crystal, space group, system, functional, remark, result
silicon carbide, F4̄3m, "γ-line for a rigid shift of 1/2[11̄0] on the (111) plane, shuffle plane, 3% compression along the slip-plane normal, work done against that constant stress included", PBEsol on r²SCAN geometries, not checked against measurements, unstable stacking fault energy γ_usf with relaxation only normal to the slip plane 3835 mJ/m²
zirconium, P6₃/mmc, γ-line for a rigid shift of 1/3[1̄21̄0] on the (101̄0) plane, r²SCAN, not checked against measurements, "unstable stacking fault energy γ_usf with relaxation only normal to the slip plane 239 mJ/m²; normalized displacement at the GSFE curve maximum, with atoms relaxed only normal to the fault plane 0.33; maximum restoring stress, relaxation along the plane normal only 3.23 GPa"
WSi2, I4/mmm, "slip by [100] on (010), between atomic planes 1.61 Å apart", RPBE on r²SCAN geometries, not checked against measurements, unstable stacking fault energy γ_usf with relaxation only normal to the slip plane 2184 mJ/m²
gallium arsenide, P6₃mc, "γ-line for a rigid shift of 1/3[1̄21̄0] on the (101̄0) plane, d = 2.31 Å between the atomic planes on either side of the cut", LDA on r²SCAN geometries, not checked against measurements, "γ_usf, relaxed parallel as well as perpendicular to the slip plane 1089 mJ/m²"
indium arsenide, F4̄3m, γ-line for a rigid shift of 1/2[11̄0] on the (110) plane, PBEsol on r²SCAN geometries, not checked against measurements, "γ_usf, relaxed parallel as well as perpendicular to the slip plane 935 mJ/m²"
zinc, P6₃/mmc, γ-line for a rigid shift of 1/3[21̄1̄0] on the (0001) plane, PBEsol on r²SCAN geometries, not checked against measurements, "γ_usf, relaxed parallel as well as perpendicular to the slip plane 151 mJ/m²"
MgO, Fm-3m, "slip by 1/2[1-10] on (110), under 2% compressive biaxial strain in the plane", LDA on r²SCAN geometries, not checked against measurements, unstable stacking fault energy γ_usf with relaxation only normal to the slip plane 1315 mJ/m²
AlSb, F-43m, "slip by 1/6[11-2] on (111), in the glide set, with 2×10²⁰ free electrons per cm³", PBEsol on r²SCAN geometries, not checked against measurements, "unstable stacking fault energy γ_usf with relaxation only normal to the slip plane 1093 mJ/m²; generalized stacking fault energy (GSFE) at the end of the slip path, relaxed only normal to the fault plane 20.6 mJ/m²"
Os, P63/mmc, "slip by 1/3[-12-10] on (10-10), under 3% compressive strain along the plane's normal, counting the work against that constant stress", RPBE on r²SCAN geometries, not checked against measurements, "γ_usf, relaxed parallel as well as perpendicular to the slip plane 1839 mJ/m²"
tantalum carbide, Fm3̄m, "γ-line for a rigid shift of 1/2[11̄0] on the (110) plane, 2% in-plane biaxial compression", r²SCAN, not checked against measurements, "unstable stacking fault energy γ_usf with relaxation only normal to the slip plane 1640 mJ/m²; normalized displacement at the GSFE curve maximum, with atoms relaxed only normal to the fault plane 0.5; maximum restoring stress, relaxation along the plane normal only 27.40 GPa"
carbon, Fd3̄m, "γ-line for a rigid shift of 1/2[11̄0] on the (111) plane, shuffle set, εxx = εyy = −2% with x and y in the slip plane", PBEsol on r²SCAN geometries, not checked against measurements, unstable stacking fault energy γ_usf with relaxation only normal to the slip plane 9854 mJ/m²
Cu, Fm-3m, "slip by 1/6[11-2] on (111), beside an intrinsic fault, as in twinning", LDA on r²SCAN geometries, not checked against measurements, "unstable SFE with respect to the perfect crystal, out-of-plane relaxation only 229 mJ/m²; generalized stacking fault energy (GSFE) at the end of the slip path, referenced to the perfect crystal, relaxed only normal to the fault plane 50.6 mJ/m²"